First-principles data

HSE06 predicts that tetragonal Be1 P2 Sn1 (space group I4̄2d) has a net spin moment of 0.00 μ_B/atom. r2SCAN gives tetragonal Ag1 P1 Pt5 (space group P4/mmm) a net spin moment of 0.00 μ_B/atom. HSE06 predicts that monoclinic Mg2 N3 Nb1 (space group C2/m) has a net spin moment of 0.00 μ_B/atom. r2SCAN gives tetragonal Cl4 Cs2 Ge1 I2 (space group I4/mmm) a net spin moment of 0.00 μ_B/atom. r2SCAN predicts that orthorhombic B1 N2 Ta3 (space group Immm) has a net spin moment of 0.00 μ_B/atom. HSE06 predicts that tetragonal Ge1 O5 Sr3 (space group P4/ncc) has a net spin moment of 0.00 μ_B/atom. r2SCAN gives NbMoB3 (space group Cmcm) a net spin moment of 0.00 μ_B/atom. r2SCAN predicts that orthorhombic Ga8 Rh3 Y3 (space group Immm) has a net spin moment of 0.00 μ_B/atom. r2SCAN+rVV10 predicts that Mg3MoO6 (space group R-3) has a net spin moment of 0.00 μ_B/atom. r2SCAN+rVV10 gives La5AuTe4 (space group I4/m) a net spin moment of 0.00 μ_B/atom. r2SCAN predicts that monoclinic Bi1 Sc6 Se5 (space group C2/m) has a net spin moment of 0.00 μ_B/atom. r2SCAN predicts that Ba4SI3 (space group R-3m) has a net spin moment of 0.00 μ_B/atom. r2SCAN+rVV10 predicts that RbHgCl3 (space group Pnma) has a net spin moment of 0.00 μ_B/atom. r2SCAN gives hexagonal B1 Ni6 Si2 (space group P6̄2m) a net spin moment of 0.00 μ_B/atom. r2SCAN+rVV10 predicts that orthorhombic As2 Ba2 Ca1 (space group Ibam) has a net spin moment of 0.00 μ_B/atom. r2SCANh gives orthorhombic Ca1 Nb2 O4 (space group Pbcm) a net spin moment of 0.00 μ_B/atom. r2SCAN+rVV10 predicts that tetragonal Mo4 Ta3 W2 (space group I4/mmm) has a net spin moment of 0.00 μ_B/atom. r2SCAN+U gives monoclinic Ni4 O5 Zn1 (space group C2/m) a net spin moment of 0.00 μ_B/atom. r2SCAN+rVV10 predicts that spinel ZnIn₂O₄ (space group Fd3̄m) has a net spin moment of 0.00 μ_B/atom. r2SCAN+U predicts that rhombohedral F3 Mo1 (space group R3̄c) has a net spin moment of 0.00 μ_B/atom. r2SCAN+rVV10 predicts that monoclinic Cu2 S3 Se1 Si1 Zn1 (space group Cm) has a net spin moment of 0.00 μ_B/atom. r2SCAN predicts that tetragonal Co1 Pd3 Sc4 (space group P4/mmm) has a net spin moment of 0.00 μ_B/atom. r2SCAN predicts that tetragonal Mo1 Ta4 (space group I4/mmm) has a net spin moment of 0.00 μ_B/atom. r2SCAN+rVV10 predicts that orthorhombic Ga2 Ru1 (space group Fddd) has a net spin moment of 0.00 μ_B/atom. r2SCAN+rVV10 predicts that orthorhombic Se5 Th2 (space group Pbcn) has a net spin moment of 0.00 μ_B/atom. r2SCAN gives Y4MnGa12 (space group Im-3m) (remark: the magnetic order is undecided) a net spin moment of 0.14 μ_B/atom. HSE06 gives rhombohedral C2 F1 Y4 (space group R3m) (remark: the magnetic order is undecided) a net spin moment of 0.04 μ_B/atom. r2SCAN+D4 predicts that rhombohedral As1 Te2 Zr2 (space group R3̄m) has a net spin moment of 0.00 μ_B/atom. r2SCAN+rVV10 predicts that CaAs2O6 (space group P-31m) has a net spin moment of 0.00 μ_B/atom. r2SCAN predicts that CaInBr3 (space group Cmcm) has a net spin moment of 0.00 μ_B/atom. HSE06 gives orthorhombic Ga2 Mg1 N4 Si1 (space group Pmn2₁) a net spin moment of 0.00 μ_B/atom. HSEsol gives BaC4O4 (space group I4/mcm) a net spin moment of 0.00 μ_B/atom.